Simulation summary

- 2H-molybdenum disulfide [P6_3/mmc], Ir(Mo), using elemental reference phases for the atomic chemical potentials: DFT-HSE06 (remark: a hybrid suits this metal reservoir poorly; not checked against measurements) energy of defect formation with the Fermi level at the gap centre 4.20 eV, thermodynamically stable charge state at E_F = E_VBM + E_g/2 0.00 e, formation energy E_f of the defect with charge +1 for a Fermi level at the top of the valence band 3.73 eV, formation energy E_f of the defect with charge 0 for a Fermi level at the top of the valence band 4.20 eV, formation energy E_f of the defect with charge -1 for a Fermi level at the top of the valence band 5.02 eV
- α-tin monoxide [P4/nmm], Sb(Sn), using elemental reference phases for the atomic chemical potentials: rev-vdW-DF2 with HSE06 band edges (remark: an unsure finite-size correction; not checked against measurements) energy of defect formation with the Fermi level at the gap centre 0.98 eV, thermodynamically stable charge state at E_F = E_VBM + E_g/2 1 e
- normal spinel magnesium aluminate, B(Al), using elemental reference phases for the atomic chemical potentials: rev-vdW-DF2 with HSE06 band edges (remark: not checked against measurements) energy of defect formation with the Fermi level at the gap centre 4.29 eV, thermodynamically stable charge state at E_F = E_VBM + E_g/2 0.00 e
- B-Nb2O5 [C2/c], Al on Nb's site, with the pure elements as reservoirs: DFT-HSE06 (remark: a hybrid suits this metal reservoir poorly; not checked against measurements) energy of defect formation with the Fermi level at the gap centre 2.87 eV, thermodynamically stable charge state at E_F = E_VBM + E_g/2 -2 e, formation energy E_f of the defect with charge 0 for a Fermi level at the top of the valence band 4.53 eV, formation energy E_f of the defect with charge -2 for a Fermi level at the top of the valence band 7.04 eV
- wurtzite CdS [P63mc], Ti on Cd's site, with the pure elements as reservoirs: DFT-HSE06 (remark: a hybrid suits this metal reservoir poorly; not checked against measurements) energy of defect formation with the Fermi level at the gap centre -1.71 eV, thermodynamically stable charge state at E_F = E_VBM + E_g/2 1 e, formation energy E_f of the defect with charge +2 for a Fermi level at the top of the valence band -3.62 eV, formation energy E_f of the defect with charge +1 for a Fermi level at the top of the valence band -2.83 eV, formation energy E_f of the defect with charge 0 for a Fermi level at the top of the valence band -0.91 eV
- m-zirconia, Se(O), 4e Wyckoff site, 3 Zr + 1 O neighbours, mean distance 2.21 Å, chemical potentials set to the elemental phases: r2SCAN with HSE06 band edges (remark: not checked against measurements) energy of defect formation with the Fermi level at the gap centre 6.31 eV, thermodynamically stable charge state at E_F = E_VBM + E_g/2 0.00 e
- YAG (YAG), Na(i), using elemental reference phases for the atomic chemical potentials: r2SCAN with HSE06 band edges (remark: a lower state may be missing; not checked against measurements) energy of defect formation with the Fermi level at the gap centre 2.39 eV, thermodynamically stable charge state at E_F = E_VBM + E_g/2 1 e
- cubic SrTiO3 [Pm-3m], La on Sr's site, with the pure elements as reservoirs: r2SCAN with HSE06 band edges (remark: not checked against measurements) energy of defect formation with the Fermi level at the gap centre -2.53 eV, thermodynamically stable charge state at E_F = E_VBM + E_g/2 1 e
- ordered In0.75Al0.25As [P-43m], Co(In), ordered compound, μ_i set to the pure elements: rev-vdW-DF2 with HSE06 band edges (remark: not checked against measurements) energy of defect formation with the Fermi level at the gap centre 1.68 eV, thermodynamically stable charge state at E_F = E_VBM + E_g/2 -1 e
- wurtzite zinc oxide, Na(Zn), using elemental reference phases for the atomic chemical potentials: r2SCAN with HSE06 band edges (remark: not checked against measurements) energy of defect formation with the Fermi level at the gap centre 1.54 eV, thermodynamically stable charge state at E_F = E_VBM + E_g/2 -1 e
- Al3YN4 [Cm], Cl(N), ordered alloy, Wyckoff position 2a, coordinated by 4 Al at an average distance of 2.02 Å, chemical potentials referenced to the elemental phases: rev-vdW-DF2 with HSE06 band edges (remark: a lower state may be missing; not converged with the cell's size; not checked against measurements) energy of defect formation with the Fermi level at the gap centre -0.35 eV, thermodynamically stable charge state at E_F = E_VBM + E_g/2 2 e
- 2H-tungsten disulfide [P6_3/mmc], B(i), using elemental reference phases for the atomic chemical potentials: rev-vdW-DF2 with HSE06 band edges (remark: a lower state may be missing; not checked against measurements) energy of defect formation with the Fermi level at the gap centre 3.30 eV, thermodynamically stable charge state at E_F = E_VBM + E_g/2 -1 e
- indium gallium zinc oxide (ZnInGaO4) [R3m], Sr(Ga), using elemental reference phases for the atomic chemical potentials: rev-vdW-DF2 with HSE06 band edges (remark: not converged with the cell's size; not checked against measurements) energy of defect formation with the Fermi level at the gap centre 1.21 eV, thermodynamically stable charge state at E_F = E_VBM + E_g/2 -1 e
- ceria (CeO2) [Fm-3m], Si(i), using elemental reference phases for the atomic chemical potentials: DFT-HSE06 (remark: a lower state may be missing; not checked against measurements) energy of defect formation with the Fermi level at the gap centre -4.10 eV, thermodynamically stable charge state at E_F = E_VBM + E_g/2 4 e, formation energy E_f of the defect with charge +4 for a Fermi level at the top of the valence band -11.35 eV, formation energy E_f of the defect with charge +3 for a Fermi level at the top of the valence band -8.46 eV
- zinc-blende gallium phosphide, W(Ga), using elemental reference phases for the atomic chemical potentials: r2SCAN with HSE06 band edges (remark: not checked against measurements) energy of defect formation with the Fermi level at the gap centre 3.02 eV, thermodynamically stable charge state at E_F = E_VBM + E_g/2 0.00 e
- zinc-blende indium arsenide [F-43m], Cr(i), using elemental reference phases for the atomic chemical potentials: rev-vdW-DF2 with HSE06 band edges (remark: a lower state may be missing; not checked against measurements) energy of defect formation with the Fermi level at the gap centre 1.48 eV, thermodynamically stable charge state at E_F = E_VBM + E_g/2 1 e
- macedonite (lead titanate), P(Ti), using elemental reference phases for the atomic chemical potentials: r2SCAN with HSE06 band edges (remark: not checked against measurements) energy of defect formation with the Fermi level at the gap centre 3.81 eV, thermodynamically stable charge state at E_F = E_VBM + E_g/2 1 e
- B1 magnesium oxide, Se(O), using elemental reference phases for the atomic chemical potentials: DFT-HSE06 (remark: not checked against measurements) energy of defect formation with the Fermi level at the gap centre 7.28 eV, thermodynamically stable charge state at E_F = E_VBM + E_g/2 0.00 e, formation energy E_f of the defect with charge +4 for a Fermi level at the top of the valence band 4.59 eV, formation energy E_f of the defect with charge +1 for a Fermi level at the top of the valence band 6.23 eV, formation energy E_f of the defect with charge 0 for a Fermi level at the top of the valence band 7.28 eV
- α-silicon nitride, C(Si), Wyckoff 6c, CN = 4 (N), d_avg = 1.74 Å, μ_i = μ_i(elemental phase): rev-vdW-DF2 with HSE06 band edges (remark: not checked against measurements) energy of defect formation with the Fermi level at the gap centre 5.11 eV, thermodynamically stable charge state at E_F = E_VBM + E_g/2 0.00 e
- wurtzite InN [P63mc], S on N's site, with the pure elements as reservoirs: DFT-HSE06 (remark: an unsure finite-size correction; not checked against measurements) energy of defect formation with the Fermi level at the gap centre -2.10 eV, thermodynamically stable charge state at E_F = E_VBM + E_g/2 1 e, formation energy E_f of the defect with charge +1 for a Fermi level at the top of the valence band -2.43 eV
- zinc-blende Ge0.5Si0.5, Mn(Si), using elemental reference phases for the atomic chemical potentials: DFT-HSE06 (remark: a hybrid suits this metal reservoir poorly; not checked against measurements) energy of defect formation with the Fermi level at the gap centre 1.27 eV, thermodynamically stable charge state at E_F = E_VBM + E_g/2 -1 e, formation energy E_f of the defect with charge 0 for a Fermi level at the top of the valence band 1.36 eV, formation energy E_f of the defect with charge -1 for a Fermi level at the top of the valence band 1.82 eV, formation energy E_f of the defect with charge -2 for a Fermi level at the top of the valence band 2.65 eV
- inverse spinel zinc orthostannate [P4_122], Sb(Zn), Wyckoff 4c, CN = 4 (O), d_avg = 1.99 Å, μ_i = μ_i(elemental phase): r2SCAN with HSE06 band edges (remark: an unsure finite-size correction; not checked against measurements) energy of defect formation with the Fermi level at the gap centre 1.12 eV, thermodynamically stable charge state at E_F = E_VBM + E_g/2 3 e
- tetragonal perovskite barium titanate, H(i), using elemental reference phases for the atomic chemical potentials: DFT-HSE06 (remark: the perfect host is probably unstable at 0 K; a lower state may be missing; not checked against measurements) energy of defect formation with the Fermi level at the gap centre -0.54 eV, thermodynamically stable charge state at E_F = E_VBM + E_g/2 1 e, formation energy E_f of the defect with charge +1 for a Fermi level at the top of the valence band -2.22 eV
- PZT 50/50 (Pb2ZrTiO6) [R3m], Ru(Ti), using elemental reference phases for the atomic chemical potentials: r2SCAN with HSE06 band edges (remark: not checked against measurements) energy of defect formation with the Fermi level at the gap centre 7.04 eV, thermodynamically stable charge state at E_F = E_VBM + E_g/2 0.00 e